Computed values

DFT (r2SCAN) predicts that KRb3Tl4S4 in P3m1 has a static εr of 9.6.
HSE12 gives SnSi7 in Pmm2 (at 0.5 GPa) a computed Eg of 1.03 eV.
DFT (LDA) predicts that CaZnSn in #186 (external pressure of 0.5 GPa) has a DOS near EF (about ±0.2 eV) of 0.114 states/eV per atom.
hybrid DFT (HSE06) predicts that Y3CuSnS7 in P63 (+3% biaxial strain in the (0001) plane, other dimensions held) has a computed Eg of 2.65 eV.
Stillinger-Weber (force field) predicts that Cd4S2SeTe in #121 has a shear modulus (VRH average) of 31.54 GPa, an aggregate Young's modulus Y (VRH) of 79.21 GPa, an elastic stiffness c11 of 88.47 GPa, an elastic stiffness c12 of 36.31 GPa, an elastic stiffness c13 of 37.08 GPa and an elastic stiffness c33 of 88.18 GPa.
DFT (r2SCAN) gives SrYZn in #129 a cell volume per atom of 32.4 Å3/atom.
GAM predicts that Mn3Co in #221 (at the lattice parameters of Mn3Ir) has a magnetization M of 3.52 μB per atom.
DFT (PBEsol) gives Zr2Ta2CoIrSi4 in #21 a minimum optical phonon frequency ω_min at the Γ point (imaginary modes negative) of 24.76 cm-1.
DFT (LDA) predicts that CdRhPdZn in F-43m has a computed Eg of 0.00 eV.
DFT (PBEsol) predicts that ScInAlN3 in #156 (external pressure of 8 GPa) has a minimum optical phonon frequency ω_min at the Γ point (imaginary modes negative) of 142.4 cm-1, an orientation-averaged phonon thermal conductivity at 300 K of 14.17 W/mK, a lattice thermal conductivity κ⊥ (normal to c) at 300 K of 15.28 W/mK, a c-axis phonon thermal conductivity κph at T = 300 K of 11.97 W/mK and an isotropic average of the lattice thermal conductivity tensor at 300 K in the absence of isotopic disorder of 14.19 W/mK.
MACE-MPA-0 (machine-learned potential) predicts that rhombohedral Ni3C (uniaxial [11-20] strain of -1%) has a strain energy of 0.591 meV per atom and a σ (uniaxial, tension positive) of -1.927 GPa.
DFT (r2SCAN) gives ordered MgSe0.5Te0.5 in #156 (external pressure of 6 GPa) a ΔV/V of -10.63 %.